Simulation summary

formula; space group; case; method; remark; result
4H-SiC; P6₃mc; fluorine–phosphorus complex (F_C–P_C), in its lowest form at each charge; DD-r2SCAN; not checked against measurements; "relaxation volume (charge state +1, electron reservoir at the VBM) 16.7 Å^3; relaxation volume for q = +1, EF at the CBM 17.2 Å^3; linear strain dependence of the formation energy under in-plane biaxial tension on (001), defect charge +1, Fermi level pinned at the valence band edge -256 meV/%; lowest slope of formation energy vs. tensile strain among defect orientations, uniaxial stress along [100], charge +1, Fermi level at the valence band maximum -183 meV/%; strain coefficient of the formation energy (tension positive) for uniaxial loading along [100] with free lateral relaxation, most positive over orientations, charge +1, Fermi level at EV 21 meV/%"
SiHFClBr → SiHFCl + Br (gas phase); -; -; CCSD(T)//ωB97X-D3(BJ); not checked against measurements; BDE(0 K) 4.10 eV
amorphous MoO3 with 4.1 OH per nm² (a model of molybdenum's native oxide); -; reaction O-H* + Hf(NMe2)4 → O-Hf(NMe2)3* + HNMe2 (Hf(NMe2)4 = tetrakis(dimethylamido)hafnium), 1.46 nm² cell, gas at 10 Pa; transition-state theory on HSE06-D3(BJ)//r2SCAN+rVV10; "r2SCAN+rVV10 missed its lab check on sticking probabilities; an upper limit; its electronic state is in doubt; no saddle was found; one patch of a glass that a learned potential made; the path was followed in a higher electronic state"; log10 of the reaction probability at 250 °C 0.0
an isolated pair of neutral Ti and Ta atoms; -; lowest electronic state found, classical scattering by the repulsive part of the potential, by centre-of-mass energy; scalar-relativistic PBE0; not checked against measurements; "σMT(E = 100 eV) 3.96 Å²; σMT(E = 300 eV) 2.58 Å²; σMT(E = 1000 eV) 1.47 Å²; σMT(E = 3000 eV) 0.786 Å²"
ion-pair production in the gas phase (e + HfF₄(C₂H₄) → C₂H₄⁺ + HfF₄⁻ + e); -; -; ωB97M-V//ωB97X-D3(BJ); not checked against measurements; thermodynamic threshold (T = 0 K) 10.22 eV
the gas-phase ion-pair formation e⁻ + Nb(NtBu)(NEt2) → Nb(NtBu)⁻ + NEt2⁺ (rearranged) + e⁻; -; -; ωB97M-V//ωB97X-D3(BJ); "not checked against measurements; a ground state's spin is unsure"; thermodynamic threshold (T = 0 K) 7.48 eV
H₂O_ads + Br_ads → HBr_ads + OH_ads on Mo₂N(001) (β phase, Mo/N-terminated); -; -; harmonic transition-state theory on RPBE//rev-vdW-DF2; only an estimate, as no saddle converged; "log10 of the forward rate constant in s⁻¹ at 200 °C, per site at unit coverages -2.0; log10 of the forward rate constant in s⁻¹ at 300 °C, per site at unit coverages 0.6; log10 of the forward rate constant in s⁻¹ at 400 °C, per site at unit coverages 2.4"
glassy InGaZnO₄; -; "O atom (bonded to 3 In and 1 Ga; 2.75 Å from the defect) at an O vacancy (charge +2; the missing O was bonded to 2 In and 1 Ga; nearest metals In at 2.3 Å, In at 2.5 Å, Ga at 3.0 Å, In at 3.2 Å and Ga at 3.4 Å)"; LAK on r2SCAN geometries; "such values missed their lab check; a learned potential made the glass"; ¹⁷O quadrupole coupling constant (C_Q) -2.21 MHz
one Rh atom on suspended single-layer h-BN with a 21.8° tilt GB made of 5-7 rings, B-B bonded; -; where it lands from below; r2SCAN+rVV10; -; "atoms-in-molecules (AIM) charge on Rh 0.20 e; Hirshfeld atomic spin moment, Rh 0.91 μB; total magnetization 1 μB; shortest Rh-B distance 2.22 Å; shortest Rh-N distance 2.26 Å"
HfO2; Pca21; Ru migration by the interstitial mechanism, path: the lowest for long-range travel along one line, charge +2; HSE06; "a doubtful electronic state; not checked against measurements"; Em 3.80 eV
(0001) face of ruthenium with 25% of its hcp hollows filled by oxygen in a 2×2 superstructure; -; "surface O atom (bonded to 3 Ru, and to Si of the adsorbate; 0.1 Å above the adsorbate-free surface's top heavy atom) beside intact adsorbed SiH2I2, coverage 0.99 per nm²"; r2SCAN ΔSCF on r2SCAN+rVV10 geometries; "its lab check passed, but had no case like this; at best metastable, as a reacted form is lower"; O 1s XPS peak position on a Fermi-referenced binding-energy scale calibrated with one measured line 530.77 eV
alpha-GaN; -; bismuth on the gallium site (Bi_Ga), neutral, 1e20 defects/cm³, averaged over directions; PBEsol (partly with r2SCAN force constants) + T-matrix and Boltzmann transport; the same calculation in r2SCAN missed its lab check; "lattice thermal conductivity κL at 300 K for a boundary mean free path of 20 nm 15.7 W m⁻¹ K⁻¹; lattice thermal conductivity κL at 300 K for a boundary mean free path of 100 nm 32.5 W m⁻¹ K⁻¹; lattice thermal conductivity κL at 300 K for a boundary mean free path of 1000 nm 50.9 W m⁻¹ K⁻¹"
dissociative electron ionisation of an isolated GaF(OH)₂ molecule into GaF(OH)⁺, neutral OH and 2 outgoing electrons; -; -; ωB97M-V//ωB97X-D3(BJ); not checked against measurements; thermodynamic threshold (T = 0 K) 12.72 eV
crystalline InGaZnO₄ (R3m) at a substitutional Zr doping level of 1.4×10²¹/cm³ (In-site fraction 11.1%); -; crystal with Ga and Zn in separate layers, periodic array of neutral dopants, at the undoped r2SCAN lattice, no spin-orbit coupling; r²SCAN; not checked against measurements; "Fermi energy measured from the bottom of the conduction band for rigid filling of the undoped host bands with as many electrons 1.338 eV; Fermi-level density of states N(EF) for the same number of electrons in rigid host bands 2.1e+21 per eV per cm³"
the gas-phase reaction Co(Me-amd)2 → Co(Me-amd) + Me-amd; -; Me-amd: N,N'-dimethylacetamidinate; a collision-limit estimate on PBE0-D3(BJ) with Lindemann falloff; "not checked against measurements; a ground state's spin is unsure"; log10(k_max / s⁻¹) at 300 °C in 100 Pa N₂, with k_max an upper bound on the rate constant -16.4
the reaction SiHF2* → SiHF* + F* on Mo(110); -; -; r2SCAN+rVV10//rev-vdW-DF2; the same calculation in rev-vdW-DF2 missed its lab check; reaction barrier measured from the adsorbed reactant 0.52 eV
CH₂CHCH₂O* + O* → CH₂CHCHO* + OH* on Cu(111); -; -; RPBE//rev-vdW-DF2; -; activation energy Ea (reference: reactants adsorbed separately) 0.73 eV
reaction Ga(NH₂)(g) + e⁻ → Ga⁺(g) + NH₂⁻(g) + e⁻; -; -; B2GP-PLYP-D3(BJ)//ωB97X-D3(BJ); not checked against measurements; thermodynamic threshold (T = 0 K) 8.98 eV
bare monoclinic ZrO2(-111); -; "surface O atom (bonded to 2 Zr, and to B of the adsorbate; level with the adsorbate-free surface's top heavy atom) beside reacted B2H6 (rearranged), coverage 0.75 per nm²"; HSE06 ΔSCF on r2SCAN+rVV10 geometries; "its lab check passed, but had no case like this; other products may be lower"; "EB(O 1s) (adsorbate-free surface E_vac = 0, calibrated to one experimental line) 535.89 eV; O 1s chemical shift referenced to the substrate's own O 1s line 0.71 eV"
one added water molecule (whole or as two hydroxyls) in amorphous In-Zn oxide (In:Zn = 1:5); -; at a site beside a void where it rests at charge 0 as two hydroxyls, with O bonded to Zn at 2.03 Å, Zn at 2.07 Å, In at 2.19 Å, and O bonded to Zn at 1.96 Å, Zn at 1.96 Å, Fermi level at the conduction band minimum, against water vapour; HSE06 (relaxed in HSE06); "a learned potential made the glass; not checked against measurements, and a related check on crystals missed; without dispersion; one site in one model"; E_f (q = 0) -1.06 eV
substitutional F on the O site in amorphous In-Zn-O (In:Zn = 2:1); -; charge +1, as a fluoride ion, with F bonded to In at 2.08 Å, In at 2.25 Å; r²SCAN; a learned potential made the glass; "harmonic frequency of the defect's highest localized mode with the host clamped 444 cm⁻¹; Bader charge q_Bader of that F -0.80 e"
amorphous Si₃N₄ surface with 4.3 NH₂ nm⁻² and 4.3 NH nm⁻²; -; "reaction N-H* + Ru(PhEt)(Et-chd) → N-Ru(Et-chd)(PhEt·H)* (Ru(PhEt)(Et-chd) = (1-ethyl-1,4-cyclohexadiene)(ethylbenzene)ruthenium) at a full inhibitor layer of acetylacetone (enol) (bound by Hacac + NH2* → C5H7O2* + NH3; 3.4 per nm²), less one molecule per cell,, 1.16 nm² cell"; r2SCAN+rVV10; "not checked against measurements; a higher saddle may lie on the way; its edge-sharing tetrahedra may be unusually reactive; one patch of a glass that a learned potential made; the slab has a lower form"; "transition-state energy relative to the separated reactants 2.09 eV; ΔE‡ (from the adsorbed state) 2.94 eV; transition-state destabilization by the inhibitor (positive if raised), inhibited minus uninhibited surface at their respective best sites 1.12 eV"
substitutional F on the O site in amorphous In-Zn-O (In:Zn = 1:3); -; at an O site originally bonded to Zn at 1.98 Å, Zn at 2.03 Å, Zn at 2.04 Å, In at 2.06 Å, Fermi level at the conduction band minimum, against ½F2 and ½O2; DD-PBE0; "a learned potential made the glass; not checked against measurements; one site in one model"; E_f (q = +1) -1.24 eV
hydroxylated alpha-phase Al₂O₃ (0001) with 15.3 × 10¹⁴ bridging OH groups per cm²; -; "S atom (in CH3O3S; bonded to 3 O and C; accepting 2 H bonds from O) of the adsorbed product of the step OH* + MeSO3H → O3SMe* + H2O, coverage 0.73 per nm²"; r2SCAN ΔSCF on r2SCAN+rVV10 geometries; "its lab check passed, but had no case like this; the product may have lower forms"; EB(S 2p3/2) (adsorbate-free surface E_vac = 0, calibrated to one experimental line) 172.75 eV
gas-phase reaction GeF4(thf) → GeF4 + THF; -; thf: tetrahydrofuran; ωB97M(2)//PBE0-D3(BJ); not checked against measurements; BDE at 298 K 55.4 kJ mol⁻¹
D513 Cu2Al3(11-20) with one adsorbed F atom per cell; -; 142 Å² surface cell; r2SCAN + Boltzmann transport; "this method missed its lab check on pure metals; a wider cell would probably scatter more"; "non-specularity 1 − p of electron scattering (0 if specular) 0.428; surface-scattering contribution to the resistivity–thickness product per surface, thick-film limit, averaged over current directions 12.15 μΩ cm nm; thickness-normalised excess resistivity Δρ·d for one surface of a thick film, current in the [0001] direction 15.92 μΩ cm nm; thickness-normalised excess resistivity Δρ·d for one surface of a thick film, current in the [11̄00] direction 8.33 μΩ cm nm; diffuse scattering cross section per defect 17.2 Å²; ρt (defective) − ρt (clean), scaled to an areal defect density of 1 nm⁻² 4.90 μΩ cm nm"
Li₂IrGa; F4̄3m; r2SCAN structure; LAK; -; average Fermi velocity 9.49 ×10⁵ m/s
bare buckled-dimer Ge(100), p(2×2) cell, following HF adsorption to 6.3 × 10¹⁴ molecules cm⁻²; -; removal of one surface atom as GeF4(g), 1.28 nm² cell; r2SCAN+rVV10; "not checked against measurements; a rebuilt layer, which a real surface needn't reach; an upper bound"; ΔE_rem (minimum over sites found, any ligands supplied by the surface) 2.86 eV
alpha-quartz SiO₂; P3₂21; carbon–germanium complex (C_O–Ge_Si), charge -2; r²SCAN; -; "QTAIM charge of a single O atom 3.9 Å away from the defect centre -1.64 e; QTAIM charge of a single Si atom 5.0 Å away from the defect centre 3.20 e; QTAIM charge of a single O atom 5.3 Å away from the defect centre -1.63 e"
bond scission of adsorbed HCHO that gives HCO* and H* on nickel (111); -; -; r2SCAN+rVV10//rev-vdW-DF2; the same calculation in rev-vdW-DF2 missed its lab check; "reaction barrier measured from the adsorbed reactant 0.41 eV; Ea,app (from the gas-phase reactant) -0.90 eV"
isolated neutral Ne–Si diatomic system; -; lowest electronic state found, head-on collision, by centre-of-mass energy; scalar-relativistic r2SCAN; not checked against measurements; "minimum internuclear distance at a collision energy of 1000 eV 0.3416 Å; minimum internuclear distance at a collision energy of 3000 eV 0.2086 Å"
Li₂CdPb; F4̄3m; r2SCAN structure; PBEsol; the lattice has imaginary phonons at 295 K in one or more functionals; average Fermi velocity 9.05 ×10⁵ m/s